First-principles data

- Rh in Fm-3m, cleavage through a sheet of Os on Rh sites in the (111) plane, 4.0 Os per nm² or 1 per 4 primitive cells of the plane, neutral cell, cut between atomic planes 2.19 Å apart: DFT-r2SCAN (remark: this method missed its lab check; r2SCAN probably overstates the clean faces' magnetism) segregation energy per Os atom from the bulk to the relaxed fracture surface (negative for an embrittler) 0.39 eV, relative change in relaxed work of separation with respect to the pure crystal 5.5 %
- Ir in Fm-3m, cleavage through a sheet of Os on Ir sites in the (111) plane, 3.91 Os per nm² or 1 per 4 primitive cells of the plane, neutral cell, cut between atomic planes 2.22 Å apart: RPBE on rescaled r2SCAN geometries (remark: the same calculation in r2SCAN missed its lab check) segregation energy per Os atom from the bulk to the relaxed fracture surface (negative for an embrittler) 0.29 eV, relative change in relaxed work of separation with respect to the pure crystal 4.3 %